Y3ScMg2 in P4/mmm was studied in DFT (r2SCAN), where its fractional change in magnetic moment per fractional change in volume equals 0.39 and its bulk modulus of elasticity equals 44.3 GPa.

CaLa3N in Pm-3m was studied in r²SCAN+rVV10, where its N_3d(EF) of Ca in states/(eV·Ca atom) equals 0.69, its N_5d(EF) of La in states/(eV·La atom) equals 1.37, its N_4f(EF) of La in states/(eV·La atom) equals 0.089 and its N_2p(EF) of N in states/(eV·N atom) equals 0.10.

Within DFT (r2SCAN), TiAuGa in P63/mmc is found to have an interband part of Im ε(ω) at a photon energy of 0.5 eV of 42, an interband part of Im ε(ω) at a photon energy of 0.75 eV of 31, an interband part of Im ε(ω) at a photon energy of 1 eV of 27, an interband part of Im ε(ω) at a photon energy of 1.25 eV of 25, an interband part of Im ε(ω) at a photon energy of 1.5 eV of 23 and an interband part of Im ε(ω) at a photon energy of 2 eV of 22.

Within r²SCAN shifted to the HSE06 gap, Li3CeSe3 in R-3 is found to have an ordinary refractive index at 589 nm of 2.04 and a RI at 589 nm (along c) of 2.06.